Computed values

Compound & System & Theory & Remark & σ_surf along the 6.08 Å cell vector (tension-positive convention) [N/m] & Surface stress f_⊥ (perpendicular to the 6.08 Å cell edge, positive for tension) [N/m] & Magnitude of the surface stress f_xy (x along the 6.08 Å cell edge) [N/m] \\
\hline
isolated slab of 6 cation layers cut parallel to the (001) plane of β-Ga₂O₃ (space group C2/m) & indexed on a 12.2 × 3.0 × 5.8 Å cell, 2×1 cell, with 1 × (O replaced by 2 F) on each face per 37 Å² cell & r2SCAN+rVV10 & not checked against measurements & 3.27 & -0.24 & 0.11 \\